Formula & Space group & System & Method & Remark & Result \\
\hline
ordered CuCl0.5I0.5 & Pmc2_1, #26 & - & PBE & without LO-TO splitting & maximum zone-center phonon frequency (no LO-TO splitting) 212 1/cm \\
MoS2 & - & sheet & r2SCAN & - & ionization energy 6.09 eV \\
CrTiCl6 & C2, #5 & - & rev-vdW-DF2 & - & largest local spin magnetic moment μ_spin 2.990 μ_B \\
ordered Mg0.2Zn0.8S & R3m, #160 & (11-20) surface plane, thickness t = 5.8 Å & r²SCAN+rVV10 & doubtful: it includes the strain energy of another functional's geometry & surface formation energy 0.69 J m-2 \\